optB88-vdW run on PdMo in No. 166 finished: electronic DOS in a window of about ±0.2 eV centered on the Fermi energy = 1.082 states/eV per atom, average vF = 5.249 10⁵ m/s
optPBE-vdW run on AlTi₂C MAX phase in No. 194, under biaxial strain of +1.5% in the (101̄0) plane finished: electronic DOS in a window of about ±0.2 eV centered on the Fermi energy = 0.365 states/eV per atom, strain energy = 6.020 meV atom⁻¹, mean in-plane stress σ∥ (positive = tensile) = 4.480 GPa
vdW-DF run on Nb3B4 in Immm finished: electronic DOS in a window of about ±0.2 eV centered on the Fermi energy = 0.300 states/eV per atom
DFT (PBEsol) run on La₂BaSe₃ in No. 164 finished: electronic DOS in a window of about ±0.2 eV centered on the Fermi energy = 0.451 states/eV per atom, polycrystalline shear modulus in the Voigt-Reuss-Hill approximation = 32.13 GPa, aggregate Young's modulus Y (VRH) = 82.31 GPa, stiffness matrix element C11 = 102.7 GPa, stiffness matrix element C12 = 33.28 GPa, stiffness matrix element C13 = 50.01 GPa
DFT (r2SCAN) run on NiPt₅Fe₄ in No. 123, under an applied pressure of 3 GPa finished: electronic DOS in a window of about ±0.2 eV centered on the Fermi energy = 0.762 states/eV per atom, spin polarization P close to the Fermi level = -61.75 %, maximum spin magnetic moment on a single atom = 3.240 Bohr magnetons
DFT (LDA) run on ReRh₃As₄ in No. 6 finished: electronic DOS in a window of about ±0.2 eV centered on the Fermi energy = 0.550 states/eV per atom
GAM run on Ni₄CuCo₃ in No. 10 finished: electronic DOS in a window of about ±0.2 eV centered on the Fermi energy = 1.129 states/eV per atom, spin polarization P close to the Fermi level = -74.88 %, maximum spin magnetic moment on a single atom = 1.856 Bohr magnetons
DFT (LDA) run on FeLaSi in No. 129 finished: electronic DOS in a window of about ±0.2 eV centered on the Fermi energy = 0.905 states/eV per atom
LDA+SOC run on In₅Ti₃ in No. 47 finished: electronic DOS in a window of about ±0.2 eV centered on the Fermi energy = 0.628 states/eV per atom
DFT (r2SCAN) run on Pt₂Ge₃ in No. 164 finished: electronic DOS in a window of about ±0.2 eV centered on the Fermi energy = 0.443 states/eV per atom
DFT (r2SCAN) run on Fe6PtNi2 in P-3m1 finished: electronic DOS in a window of about ±0.2 eV centered on the Fermi energy = 0.877 states/eV per atom, spin polarization P close to the Fermi level = -68.97 %, maximum spin magnetic moment on a single atom = 2.948 Bohr magnetons
DFT (LDA) run on Zr₃HfN₄ in No. 12, under uniaxial strain of +1.5% in the [100] direction finished: electronic DOS in a window of about ±0.2 eV centered on the Fermi energy = 0.316 states/eV per atom
DFT (r2SCAN) run on In₄HgPd in No. 123 finished: electronic DOS in a window of about ±0.2 eV centered on the Fermi energy = 0.344 states/eV per atom, polycrystalline shear modulus in the Voigt-Reuss-Hill approximation = 20.75 GPa, aggregate Young's modulus Y (VRH) = 55.60 GPa, stiffness matrix element C11 = 92.78 GPa, stiffness matrix element C12 = 43.43 GPa, stiffness matrix element C13 = 45.71 GPa
DFT (r2SCAN) run on Ga₃Co₂Mg₂ in No. 12, under biaxial strain of +1% in the (001) plane finished: electronic DOS in a window of about ±0.2 eV centered on the Fermi energy = 0.561 states/eV per atom, strain energy = 0.992 meV atom⁻¹, mean in-plane stress σ∥ (positive = tensile) = 1.130 GPa
WC run on AlIr₆Zr in No. 123, under uniaxial strain of -1% in the [001] direction finished: electronic DOS in a window of about ±0.2 eV centered on the Fermi energy = 0.841 states/eV per atom
DFT (LDA) run on Ge₃S₂Te₄ in No. 156, under biaxial strain of -0.5% in the (0001) plane finished: electronic DOS in a window of about ±0.2 eV centered on the Fermi energy = 0.694 states/eV per atom